hcp Ru(0001) / ~10 Å melt-quenched W2N / hcp Ru(0001) junction, ensemble mean of 3 small samples, stack listed upward from the bottom, close-packed rows parallel | r2SCAN + Landauer transport (remark: this method missed its lab check on sharp joins of pure metals; a learned potential made the glass) | specific resistance (resistance × area): 2.79 fΩ m²
Si vacancy with added H near the interface of SiO2 on the polar faces of 4H-SiC, 3.2 Å inside 4H-SiC from interface 1, SiO2/4H-SiC on the (0001) Si face | HISS (remark: one site in one model; a metastable level in HSE06; a broken-symmetry spin state; the same calculation in HSE06 missed its lab check) | 0/-1 trap level above the valence band edge of 4H-SiC: 1.78 eV
pseudomorphic Ta overlayer on Pt(100), 2-monolayer film | r2SCAN+rVV10 (remark: the program warned about an electronic state) | work function Φ: 5.09 eV | shortest distance between the first layer and substrate Pt atoms: 2.80 angstrom | first-layer Bader charge per atom: 0.76 e | absolute Hirshfeld spin moment per atom of the top layer: 0.00 μB | surface-layer d-band centre with respect to the Fermi level: 1.14 eV
wurtzite GaN doped with 41.7% Sc on the cation sites, (0001) layer biaxially strained by -3%, one Ga28Sc20N48 quasirandom cell, no configurational averaging | r2SCAN+rVV10 (remark: not checked against measurements) | k_t²: 2.7 %
polar orthorhombic (Pca21) ZrO2 with Tb on 6.25% of the cation sites and compensating vacancies on 1.56% of the O sites, fully relaxed, one Zr30Tb2O63 special quasirandom structure (SQS), single-domain, x_1 along the long axis and x_3 along P, with P referenced to fluorite | DFT (LDA) (remark: not checked against measurements) | elastic constant C44: 73 GPa | elastic constant C55: 78 GPa | elastic constant C66: 113 GPa
wurtzite aluminum nitride, Al-site As, charge-state-specific ground-state geometry | DFT (r2SCAN) (remark: not checked against measurements) | relaxation volume of the defect with charge +2, electron chemical potential at the VBM: 1.3 Å^3 | charge-state +2 relaxation volume, Fermi level pinned to the conduction band edge: 14.8 Å^3 | dΔE_f/dε for (001) in-plane biaxial strain (positive in tension), q = +2, ε_F = 0 at the VBM: 186 meV/% | formation energy strain slope, uniaxial tension ∥ [100], q = +2, E_F − E_VBM = 0: 66 meV/%
Si2N2O (disilicon dinitride oxide) in Cmc21, no. 36, oxygen divacancy, charge +1, spin 1/2, about Cs symmetry, nucleus: Si with 1 O at 1.63 Å and 3 N at 1.71 to 1.76 Å, 2.94 Å from the atom with the most spin, mean of 2 alike | DD-PBE0 on HSE06 geometries (remark: this charge is never the stable one) | site spin magnetisation (Voronoi-cell integration): 0.004 electrons
AlHCl(ads) → AlCl(ads) + H(ads) on the Rh(111) surface | harmonic transition-state theory on optB88-vdW//rev-vdW-DF2 (remark: the same calculation in rev-vdW-DF2 missed its lab check on barriers; a bond is so stretched that an adsorbate may be little more than its pieces) | log10 of the forward rate constant in s⁻¹ at 200 °C: 13.0 | log10 of the forward rate constant in s⁻¹ at 300 °C: 13.1 | log10 of the forward rate constant in s⁻¹ at 400 °C: 13.1
Th impurity at the Σ9 (221)[1-10] symmetric tilt grain boundary in face-centered cubic Ir, X_Ir substitutional at the GB, distance to GB plane 0.6 Å, one X atom per 0.89 nm² | DFT (r2SCAN) (remark: this method missed its lab check) | dopant or impurity segregation energy, bulk Ir substitutional site as zero (negative if trapped): -0.89 eV
polar orthorhombic (Pca21) ZrO2 with Y on 6.25% of the cation sites and compensating vacancies on 1.56% of the O sites, (001) film at +2% biaxial strain, one quasi-random Zr30Y2O63 cell, lowest unconstrained path found for polarization reversal in 32 formula units | DFT (r2SCAN) (remark: not checked against measurements; the path passes a structure below both polar states) | polarisation switching barrier: 5.9 meV per formula unit
gas-phase reaction [Ag(OH)]2 → 2 Ag(OH) | a collision-limit estimate on ωB97M(2)//PBE0-D3(BJ) (remark: not checked against measurements) | log10(k∞,max/s⁻¹) at 200 °C: -2.1 | log10(k∞,max/s⁻¹) at 300 °C: 1.3 | log10(k∞,max/s⁻¹) at 400 °C: 3.6
low-cristobalite SiO2(101) with 4.9 single silanol groups per square nanometre, reaction O-Hf(C5H5)2Cl* + H2O → O-Hf(C5H5)2(OH)* + HCl (co-reactant's ligand exchange; following O-H* + HfCp2Cl2 → O-Hf(C5H5)2Cl* + HCl; the grafted Hf is bonded to one O of the surface), A = 1.63 nm² per surface cell | HSE06-D3(BJ)//r2SCAN+rVV10 (remark: not checked against measurements) | adsorption energy before reaction (negative if bound): -0.71 eV | reaction energy from separated reactants to separated products: 0.62 eV | energy of the adsorbed products relative to the separated reactants, before desorption: 0.43 eV | E_des of the gaseous product: 0.19 eV
reaction Mo(CH2CHCH2)Cp(CO)2* → MoCp(CO)2* + CH2CHCH2* on Mo(110) precovered with 1.1 (Cp) per nm², in-plane cell area 1.75 nm² | rev-vdW-DF2 (remark: the saddle has no imaginary mode on a rigid slab) | molybdenum-carbon distance in the activated complex (bond being broken): 3.30 angstrom | net adsorbate charge at the transition state from Bader analysis: -2.79 e | zero-point energy correction to the forward activation energy: 0.00 eV
SiCl2SiCl3 adsorbed on Si-terminated CoSi2(111) precovered with 2.0 Co(Cp) per nm², in-plane cell area 1.49 nm² | r2SCAN+rVV10//rev-vdW-DF2 (remark: the same calculation in rev-vdW-DF2 missed its lab check on clean surfaces) | E_f [HCl(g)/SiH4(g)/H2(g) reference]: -5.84 eV
3C-silicon carbide in F-43m, no. 216, C-site Al | DFT (r2SCAN) (remark: this charge state isn't settled) | closest aluminum–silicon distance, charge state +2: 2.25 angstrom | magnitude of the Al displacement from its lattice site for defect charge +2: 0.01 angstrom
hydroxylated β-Ga2O3(010), with 5.8 terminal OH and 5.8 bridging OH per nm², after adsorbing 4.4 HCl per nm², 1.37 nm² cell | HSE06//r2SCAN+rVV10 | vacuum-level shift ΔE_vac from the unmodified surface, with the slab-interior potential as reference: 1.20 eV
amorphous In-Zn oxide (In:Zn = 5:1), O atom (bonded to 3 In and 1 Zn; 2.95 Å from the defect) at an O vacancy holding two H (charge +2; as one H on metal and a hydroxyl; the missing O was bonded to 3 In; nearest metals In at 2.1 Å, In at 2.1 Å, In at 2.3 Å, In at 3.4 Å and In at 3.6 Å) | DFT (r2SCAN) (remark: not checked against measurements; a learned potential made the glass; includes a lasting rearrangement of the glass; without the cell's charged background, about 0.2 eV higher per unit of positive charge; with the core hole its sign may differ) | initial-state O 1s core-level shift (CLS) from the mean O binding energy in the defect-free film: 0.29 eV | O 1s BE shift (initial state only, same atom, defective minus pristine): 0.14 eV
wet-chemical step in which aqueous HF2⁻ breaks the Si-Cl bond on post-halogen-etch silicon (modeled as the cluster Si(SiH3)3-Cl), direct reaction in 1 M etchant without forming an adduct, 3 extra explicit solvent waters | ωB97M-V/C-PCM//B3LYP-D4 (remark: this method missed its lab check) | Gibbs free energy of the reactant complex relative to the separated reactants at 25 °C: 24.1 kJ mol⁻¹ | ΔG of the product complex vs. separated reactants (25 °C): -30.3 kJ mol⁻¹
third intermediate in the aqueous cleavage of the Si-Si bond of Si(NH2)3-SiH3 (a cluster model of silicon-rich nitride) by HF, 3 further explicit waters, etchant at 1 mol/L, associative path; at this point: adduct | B3LYP-D4/C-PCM | Si(central)–Si(leaving) bond length: 2.365 angstrom | length of the new Si-O bond: 1.658 angstrom | new bond–leaving group bond angle: 117 degrees
Ti(HCl)NCl3* dissociation into TiNCl3* and HCl* on the N/Ti-terminated TiN(100) surface | harmonic transition-state theory on rev-vdW-DF2 (remark: this method missed its lab check on barriers; freeing the products takes more than this barrier; only an estimate, as no saddle converged; a reactant or product has no intact minimum) | log10 of the forward rate constant in s⁻¹ at 200 °C: 10.4 | log10 of the forward rate constant in s⁻¹ at 300 °C: 10.8 | log10 of the forward rate constant in s⁻¹ at 400 °C: 11.0
formation of one Al adatom and one surface-bound acac ligand from Al(acac) adsorbed on Ru(0001), acac: acetylacetonate | rev-vdW-DF2 (remark: DFT didn't follow the whole path) | aluminum-oxygen distance in the activated complex (bond being broken): 2.92 angstrom | absolute value of the transition-state imaginary frequency, frozen slab: 62 1/cm | net adsorbate charge at the transition state from Bader analysis: -0.15 e | zero-point energy correction to the forward activation energy: -0.03 eV
amorphous TiO2 with 4.1 OH per nm², tetrakis(dimethylamido)hafnium adsorbed on a full inhibitor layer of 3-hexyne (bound by hexyne + H* → C6H11*; 2.7 per nm²), 1.46 nm² cell, gas at 10 Pa | transition-state theory on rev-vdW-DF2//r2SCAN+rVV10 (remark: not checked against measurements; one patch of a glass that a learned potential made; with estimated vibrations) | log10 θ_eq of the intact molecule at 250 °C, neglecting reactions: -11.0
excess Cu atom in non-crystalline Y2Si2O7, for q = 0, averaged over cells with only the lowest-energy site of each counted | PBEsol on r2SCAN geometries (remark: not checked against measurements; a learned potential made the glass) | E_sol (ref. bulk Cu): 2.83 eV | solution energy referenced to the isolated Cu atom: -1.25 eV
gaseous AsHMe⁺, singlet, cation of: hydrido(methyl)arsenic | ωB97X-D3(BJ) | Hirshfeld charge on As: 0.75 e | q_Hirshfeld(terminal H on central As): 0.06 e | net Hirshfeld charge on the Me ligand: 0.20 e